Calculated properties

beta-silicon nitride, Re_Si
functional: DFT-r2SCAN
remark: the spin is unsure
m_loc(Re), q = +2, PAW-sphere projection: 0.73 Bohr magnetons
m_loc(Re), q = +1, PAW-sphere projection: 1.45 Bohr magnetons
m_loc(Re), q = 0, PAW-sphere projection: 0.77 Bohr magnetons
m_loc(Re), q = -4, PAW-sphere projection: 0.57 Bohr magnetons